Calculated properties

HSE06 predicts that InGa₂AlAs₄ (Pmm2) (biaxially strained by +1.6% in the (100) plane) has a softest optical mode frequency at q = 0 (negative if unstable) of 58.76 cm⁻¹.
HSE06 gives Rh3In (P63/mmc) a mean density of states in a window of roughly ±0.2 eV centred on EF of 0.511 states/eV per atom.
WC gives NbMoSi4C6 (Pmm2) (remark: doubtful: it includes the strain energy of another functional's geometry) an enthalpy of formation of 0.0 eV/atom.
vdW-DF-C09 predicts that CO (carbon monoxide) (P2₁3) has a mean atomic volume of 17 Å³/atom.
PBEsol predicts that MgSc₂C (R3̄m) has a room-temperature resistivity of 28 μΩ·cm.
optB86b-vdW predicts that ZnLa2 (Cmcm) has a mean density of states in a window of roughly ±0.2 eV centred on EF of 1.040 states/eV per atom.
PBEsol gives GeSiS₂Se₂ (C2) a mean atomic volume of 24 Å³/atom.
SCAN+rVV10 predicts that CsAuF₆ (cesium hexafluoroaurate) (R3̄m) (biaxially strained by -1% in the (0001) plane) has a strain-induced change in total energy of 1.330 meV/atom and an average in-plane stress (σxx + σyy)/2 (tensile > 0) of -0.679 GPa.
LDA (VWN) predicts that TiRuCuSn (I4̄m2) (with the lattice vectors of TiRuIrSn) has a theoretical E_gap of 0.0 eV.
LAK gives Pd₃Ag (Pm3̄m) (biaxially strained by -1.5% in the (001) plane) a mean density of states in a window of roughly ±0.2 eV centred on EF of 0.961 states/eV per atom.
vdW-DF2 gives Al₂Ga₃BP₆ (Pmm2) a mean atomic volume of 20 Å³/atom.
rVV10 gives PtNiTe₄ (P2/m) a mean atomic volume of 25 Å³/atom.
HSEsol predicts that Hf₂SSe₂Te (P3m1) has a theoretical E_gap of 0.0 eV.
LAK gives Si7C (Pmm2) (-2.4% uniaxial strain along [100], other dimensions held) a strain-induced change in total energy of 7.295 meV/atom and a uniaxial tensile stress (negative in compression) of -5.439 GPa.
HSE06 predicts that Nb₄CuGa (I422) has a softest optical mode frequency at q = 0 (negative if unstable) of 99.43 cm⁻¹.
HISS gives Mg₂BiSbO₆ (R3̄) a theoretical min. direct gap of 4.646 eV.
PBEsol gives Ta₂Mo₃ (R3̄m) (with the lattice vectors of V₂Mo₃) a theoretical E_gap of 0.0 eV.
PBEsol gives BeNa₂I₃Br (Cm) (with the lattice vectors of BeAg₂I₃Br) an avg. NN distance rNN of 2.407 Å and an average nearest-neighbor distance at the 4-coordinate Na site of 2.902 Å.
HSE06 gives InGaAsBi (P3m1) an elastic tensor component C44 of 21.50 GPa, a Poisson's ratio from the Hill-averaged bulk and shear moduli of 0.270, a polycrystalline longitudinal sound velocity of 3.634 km s⁻¹, a polycrystalline shear wave velocity of 2.040 km s⁻¹ and a Debye temperature (elastic) of 217.1 K.
LDA gives K₃BO₃ (P6₃/m) (remark: doubtful) a hole effective mass (harmonic mean over directions) of 8.020 m0.
HSE06 predicts that Cs₂RbNa₃As₂ (R3̄m) has a mean atomic volume of 40 Å³/atom.
PBEsol predicts that BeMn₂O₃ (Imm2) (remark: not the ground state) has a maximum local spin moment of 4.065 Bohr magnetons.
optB88-vdW predicts that RuNiRh (I4mm) has a mean density of states in a window of roughly ±0.2 eV centred on EF of 1.423 states/eV per atom and an average band velocity magnitude at EF of 3.327 10⁵ m/s.
HSE06 gives Ba₂AuN (R3̄m) a theoretical E_gap of 1.2 eV.